Calculated properties

Crystal  System  Theory  Remark  Result
OH-terminated a-MoO3 (4.1 OH/nm²) as a model for molybdenum native oxide  MoCl5 adsorbed on a full inhibitor layer of pyridine (bound by pyridine → C5H4N* + H*; 2.0 per nm²), less one molecule per cell,, lateral cell area 1.46 nm², under 10 Pa of gas  transition-state theory on rev-vdW-DF2//r2SCAN+rVV10  not checked against measurements; its electronic state is in doubt; one patch of a glass that a learned potential made; with estimated vibrations  log10(equilibrium coverage) of the molecularly adsorbed species at 400 °C, as a fraction of sites and with reactions neglected -2.2
OH-terminated disordered RuO2 layer on Ru(0001) at 3.8 OH/nm², modelling native ruthenium oxide  bis(cyclopentadienyl)ruthenium adsorbed, lateral cell area 1.57 nm², under 10 Pa of gas  transition-state theory on rev-vdW-DF2//r2SCAN+rVV10  not checked against measurements; its electronic state is in doubt; one patch of a glass that a learned potential made  log10(equilibrium coverage) of the molecularly adsorbed species at 250 °C, as a fraction of sites and with reactions neglected -5.0
a-SiO2 with an OH site density of 4.1 sites/nm²  (cyclopentadienyl)tris(dimethylamido)hafnium adsorbed on a full inhibitor layer of octylphosphonic acid (bound by OctPO3H2 + OH* → PC8H18O3* + H2O; 4.1 per nm²), lateral cell area 1.45 nm², under 10 Pa of gas  transition-state theory on ωB97M-V//r2SCAN+rVV10  not checked against measurements; one patch of a glass that a learned potential made; the slab has a lower form; with estimated vibrations  log10(equilibrium coverage) of the molecularly adsorbed species at 250 °C, as a fraction of sites and with reactions neglected -8.6
Ge(100)-(2×1) with H-Ge-Ge-H surface dimers (one H per dimer atom)  aniline adsorbed, lateral cell area 1.28 nm², under 10 Pa of gas  transition-state theory on rev-vdW-DF2//r2SCAN+rVV10  not checked against measurements  log10(equilibrium coverage) of the molecularly adsorbed species at 250 °C, as a fraction of sites and with reactions neglected -9.3
Si(100)-(2×1), with one H on each dimer atom, carrying the product of Ru(dmbd)(CO)3 → Ru(dmbd)(CO)2* + CO  H2 adsorbed, lateral cell area 1.18 nm², under 10 Pa of gas  transition-state theory on rev-vdW-DF2//r2SCAN+rVV10  not checked against measurements  log10(equilibrium coverage) of the molecularly adsorbed species at 250 °C, as a fraction of sites and with reactions neglected -7.5
bare Mo(110)  MoCl5 adsorbed on a full inhibitor layer of hexanethiol (bound by HexSH → C6H13S* + ½ H2; 5.9 per nm²), 1.54 nm² cell, gas at 10 Pa  transition-state theory on rev-vdW-DF2//r2SCAN+rVV10  not checked against measurements; each molecule is taken to wait as the bound ion; the adsorbed precursor is ionized, so this holds only at about one per cell; with estimated vibrations  log10(equilibrium coverage) of the molecularly adsorbed species at 400 °C, as a fraction of sites and with reactions neglected -5.3
aminated monoclinic HfO2(001), with 3.8 bridging NH2 and 3.8 bridging OH per nm²  HfCl4 adsorbed on a full inhibitor layer of aniline (bound by aniline + NH2* → C6H6N* + NH3; 3.8 per nm²), 1.06 nm² cell, gas at 10 Pa  transition-state theory on rev-vdW-DF2//r2SCAN+rVV10  not checked against measurements; the slab has a lower form; with estimated vibrations  log10(equilibrium coverage) of the molecularly adsorbed species at 250 °C, as a fraction of sites and with reactions neglected -9.2
model native oxide of copper, Cu2O(100) with 5.6 bridging OH per nm², holding the surface product of O-H* + WF6 → O-WF5* + HF  H2 adsorbed, lateral cell area 1.43 nm², under 10 Pa of gas  transition-state theory on optB88-vdW//r2SCAN+rVV10  not checked against measurements  log10(equilibrium coverage) of the molecularly adsorbed species at 250 °C, as a fraction of sites and with reactions neglected -7.7
bare Cu(110)  bis(ethylcyclopentadienyl)ruthenium adsorbed on a full inhibitor layer of (dimethylamino)trimethylsilane (bound by SiMe3(NMe2) → SiC5H14N* + ½ H2; 1.9 per nm²), less one molecule per cell,, 1.08 nm² cell, gas at 10 Pa  transition-state theory on r2SCAN+rVV10  not checked against measurements; with estimated vibrations  log10(equilibrium coverage) of the molecularly adsorbed species at 250 °C, as a fraction of sites and with reactions neglected 0.0
bare (100) face of TiN  Mo(CO)6 adsorbed on a full inhibitor layer of trimethoxy(propyl)silane (bound by Si(nPr)(OMe)3 → SiC5H13O2* + CH3O*; 1.7 per nm²), lateral cell area 1.78 nm², under 10 Pa of gas  transition-state theory on rev-vdW-DF2//r2SCAN+rVV10  not checked against measurements; with estimated vibrations  log10(equilibrium coverage) of the molecularly adsorbed species at 250 °C, as a fraction of sites and with reactions neglected -10.8
clean Co(0001)  tetrakis(dimethylamido)hafnium adsorbed on a full inhibitor layer of butanal (bound by butanal → C4H7O* + ½ H2; 6.1 per nm²), lateral cell area 1.47 nm², under 10 Pa of gas  transition-state theory on optB88-vdW//r2SCAN+rVV10  not checked against measurements; with estimated vibrations  log10(equilibrium coverage) of the molecularly adsorbed species at 250 °C, as a fraction of sites and with reactions neglected -8.6
a-Ta2O5 (4.7 OH/nm²) bearing O-Ru(EtCp)* formed by O-H* + Ru(EtCp)(NC4H4) → O-Ru(EtCp)* + C4H4NH  H2 adsorbed, lateral cell area 1.27 nm², under 10 Pa of gas  transition-state theory on optB88-vdW//r2SCAN+rVV10  not checked against measurements; one patch of a glass that a learned potential made; the slab has a lower form  log10(equilibrium coverage) of the molecularly adsorbed species at 250 °C, as a fraction of sites and with reactions neglected -8.3
a-TiO2 with an OH site density of 4.1 sites/nm²  HfCl4 adsorbed on a full inhibitor layer of trimethoxy(propyl)silane (bound by Si(nPr)(OMe)3 + H* → SiC5H13O2* + CH4O; 2.0 per nm²), lateral cell area 1.46 nm², under 10 Pa of gas  transition-state theory on r2SCAN+rVV10  not checked against measurements; it binds more strongly between the inhibitors; one patch of a glass that a learned potential made; with estimated vibrations  log10(equilibrium coverage) of the molecularly adsorbed species at 250 °C, as a fraction of sites and with reactions neglected -0.1
bare cubic TaN(100), distorted  tetraisopropoxohafnium adsorbed, 1.54 nm² cell, gas at 10 Pa  transition-state theory on optB88-vdW//r2SCAN+rVV10  not checked against measurements; a structure isn't fully relaxed; its electronic state is in doubt; the ideal slab's distortion is peculiar to this cell  log10(equilibrium coverage) of the molecularly adsorbed species at 250 °C, as a fraction of sites and with reactions neglected 0.0
β-Si3N4(0001) with 6.0 OH and 6.0 NH per nm², carrying the product of O-H* + Mo(C6H6)2 → O-Mo(C6H6)(C6H6·H)*  H2 adsorbed, lateral cell area 1.50 nm², under 10 Pa of gas  transition-state theory on rev-vdW-DF2//r2SCAN+rVV10  not checked against measurements; the slab has a lower form  log10(equilibrium coverage) of the molecularly adsorbed species at 250 °C, as a fraction of sites and with reactions neglected -7.7
a-Al2O3 with an OH site density of 7.2 sites/nm²  MoO2Cl2 adsorbed on a full inhibitor layer of pinacolborane (bound by HBpin + H* → BC6H12O2* + H2; 2.7 per nm²), lateral cell area 1.11 nm², under 10 Pa of gas  transition-state theory on rev-vdW-DF2//r2SCAN+rVV10  not checked against measurements; one patch of a glass that a learned potential made; the slab has a lower form; with estimated vibrations  log10(equilibrium coverage) of the molecularly adsorbed species at 400 °C, as a fraction of sites and with reactions neglected -9.6